At the r2SCAN+rVV10 level, an isolated slab with 6 metal-atom layers built from bulk P21/c ZrO2 in the (001) orientation (2×1 cell, bare, doped with 2 Dy for Zr and 1 O vacancy per 54 Å² cell, dopants in the second cation layer) (remark: this method missed its lab check; includes a lasting rearrangement of the host; includes the doped film's leaving its phase with the dopants in the middle) shows an energy change on moving Dy from the film's middle to the site, negative if favorable of -0.204 eV per Dy.